- one Pb atom on defect-free freestanding single-layer 1T-TiS₂: r2SCAN+rVV10 (remark: not checked against measurements) barrier to pass through the sheet from where it lands 5.05 eV
- gas-phase reaction Ga(NEt2) → GaH + EtN=CHMe: CCSD(T)//PBE0-D3(BJ) (remark: not checked against measurements; the saddle lies below the separated products) activation enthalpy at 298 K (one step) 133.2 kJ/mol
- gas-phase dissociative ionization e⁻ + InH(NEtMe) → In(NEtMe) + H⁺ + 2 e⁻: CCSD(T)//ωB97X-D3(BJ) (remark: not checked against measurements) thermochemical threshold energy at 0 K 14.62 eV
- Y-substituted wurtzite AlN (16.7% cation-site substitution), Al₄₀Y₈N₄₈ SQS (one configuration), (0001) film strained biaxially by 0%, homogeneous +P to -P or reverse switching through the layered hexagonal structure: LDA spontaneous polarization (half the charge switched along c) 120.7 μC/cm²